{"compound": "trigonal Ti3S4Se2", "space_group": "P3m1, no. 156", "method": "r²SCAN+rVV10", "atomic volume [Å^3/atom]": 20.2}